First-principles data

crystal & system & theory & remark & result \\
\hline
a free-standing (101) film of 5 cation layers cut from tetragonal (P42/nmc) HfO2 & indexed on a 3.6 × 3.6 × 5.2 Å cell, 2×1 cell, bare & LDA on r2SCAN+rVV10 geometries & not checked against measurements & surface formation energy (mean of both faces) 1.48 J m-2; energy above the bulk monoclinic (P21/c) polymorph 526.3 meV per cation; E(parent bulk) − E(monoclinic P21/c bulk) 114.6 meV per cation; absolute vacuum-level difference between the two surfaces 0.00 eV \\
free-standing ZrO$_{2}$ slab (parent phase: monoclinic P21/c, orientation: (111), cation layers: 4) & clean slab & r2SCAN on r2SCAN+rVV10 geometries & not checked against measurements & surface formation energy (mean of both faces) 1.34 J m-2; energy above the bulk monoclinic (P21/c) polymorph 517.6 meV per cation; absolute vacuum-level difference between the two surfaces 0.00 eV \\